Compound	Case	Theory	Remark	d_Zn-O [Å]	Shortest Zn–F bond [Å]	Zn-F bond length (max) [Å]	Zn–O(ads) bond length [Å]
wurtzite ZnO(10-10) face after fluorination to 11.9 F atoms per nm²	surface Zn atom (bonded to O and 2 F, and to O of the adsorbate; 0.9 Å below the adsorbate-free surface's top heavy atom) beside intact adsorbed MeOH, coverage 0.75 per nm²	r2SCAN+rVV10	the surface is metastable, as it has a lower form	1.91	2.00	2.06	2.02